DFT results

zinc triflate (R3̄, rhombohedral) by HSE06+D3 -> E_f -1.54 eV/atom
cubic BTO, spin polarization neglected by DFT-r2SCAN -> crystallographic density Dx 6.08 g/cm^3, cohesive energy Ec 6.45 eV/atom; vs expt.: BaTiO3 (cubic, Pm-3m): density = 6.017 g/cm³ (above 393 K)
Sc₃Si(1 3 0) surface (P4₂/n, tetragonal) by DFT-r2SCAN -> vacuum work function 3.33 eV
Ag₂MgSiSe₃S(1 0 1̄) surface (Pc, monoclinic) by DFT-r2SCAN -> surface energy σ 0.38 J m-2
Cu16MgCd7O32 (I-4) by r²SCAN+U -> crystallographic density Dx 6.59 g/cm^3, energy above the convex hull of competing phases 11 meV per atom
delta-AuSn(213̄0) surface (P6₃/mmc, hexagonal) by DFT-r2SCAN -> vacuum work function 4.38 eV
CaMn4Al8 (I4/mmm), (111) surface by DFT-r2SCAN -> surface energy σ 1.42 J m-2
Au₂(SeO₃)₂(SeO₄) (Cmc2₁, orthorhombic), arsenic replacing selenium by the study of a defect (r²SCAN+rVV10, along one configuration coordinate) -> Huang–Rhys parameter S of the defect center 14.6, room-temperature linewidth of the acceptor emission band 0.39 eV
cadmium indium selenide(1 0 3) surface (I4̄2m, tetragonal) by r²SCAN+rVV10 -> surface energy σ 0.55 J m-2
kesterite Ag₂ZnGeS₄(1 1 0) surface (I4̄, tetragonal) by DFT-r2SCAN -> surface energy σ 0.56 J m-2
Cu₂SiSe₃ (Imm2, orthorhombic) by DFT-r2SCAN -> average volume per atom 20.7 Å3/atom
Ca₇YCo₂O₁₂ (R3, rhombohedral) by r²SCAN+U -> computed band gap 1.50 eV
La2Sn2O7 (P21/m), (110) surface by r²SCAN+rVV10 -> surface energy σ 0.84 J m-2
U₂Tc (Fmmm, orthorhombic) by r²SCAN+rVV10 -> net spin moment 0.00 Bohr magnetons per atom
ErAsSe(1 0 0) surface (Pnma, orthorhombic) by RPBE (remark: on (100), C nearest to Se, O to Er and Se) -> RPBE energy of CO₂ fragments coadsorbed on neighboring sites 3.09 eV
A15 Ti₃Pd(1 0 0) surface by DFT-r2SCAN -> surface energy σ 2.14 J m-2
Sb2Si3O9 (P63/m) by DFT-HSE06 -> computed Eg (direct) 5.78 eV
corundum-type titanium(III) oxide (R3̄c, rhombohedral) by DFT-HSE06 -> computed Eg (direct) 0.48 eV
Sb₃Te₂S (P3̄m1, trigonal) by r²SCAN+rVV10 -> average volume per atom 30.3 Å3/atom
La5Si4 (P41212) by DFT-r2SCAN -> E_f -0.77 eV/atom
Li3NbO4 (I-43m) by DFT-r2SCAN -> E_f -2.63 eV/atom
BaCaTi₂O₆(0 1 1) surface (Amm2, orthorhombic) by DFT-r2SCAN (remark: may be polar) -> surface energy σ 1.28 J m-2
Ti₆GeN (R3̄m, rhombohedral) by DFT-r2SCAN -> elongation of the crystal's equilibrium form 1, flatness of the Wulff polyhedron 1.04, Wulff area ratio A_{hkl}/A_total for the dominant form 41 %, weighted surface energy γ̄ (Wulff shape) 2.198 J m-2, formation energy at a particle size of 5 nm -0.456 eV/atom, sphericity (Wulff construction) 0.97
CoPdP (P4/nmm) by DFT-r2SCAN -> E_f -0.55 eV/atom
Ti2WSi2 (P4/mbm) by DFT-r2SCAN -> average volume per atom 14.7 Å3/atom
In₂₄VAs₇O₅₆ (C2, monoclinic) by DFT-r2SCAN -> computed band gap 1.67 eV
MgHf₃N₄ (Pm3̄m, cubic) by DFT-r2SCAN -> E_f -1.86 eV/atom
ThZr₂Fe₉(011̄2) surface (R3̄m, rhombohedral) by DFT-r2SCAN -> vacuum work function 3.93 eV
CaGaH₅(1 0 1̄) surface (P2₁, monoclinic) by DFT-r2SCAN -> electron affinity (semilocal DFT) 2.48 eV, semilocal ionisation potential IP = E_vac − EV 6.99 eV
TaCuGa₂(1 1 1) surface (P4/mmm, tetragonal) by DFT-r2SCAN -> surface energy σ 1.56 J m-2
BeZn₇In₈P₈S₈(2 1̄ 4) surface (P1, triclinic) by DFT-r2SCAN -> surface energy σ 0.54 J m-2
Mg₂HgZn₂Se₅ (I4̄m2, tetragonal) by r²SCAN+rVV10 -> average volume per atom 25.1 Å3/atom